Calculated properties

Cl-terminated Si(100)-(2×1), one Cl per dimer atom, etch step H(g) → H (on its neighbour Si), with the surface's Si-Si parted (the first reaction of H• near the Si-Si back bond of (*Si)2(*SiCl)SiCl), 1.18 nm² supercell by HSE06-D3(BJ)//r²SCAN+rVV10 with a ωB97M-V cluster correction (remark: not checked against measurements) → E_ads of the reactant prior to reaction (more negative = stronger binding) -0.02 eV, E(product) − E(separated reactants) -0.91 eV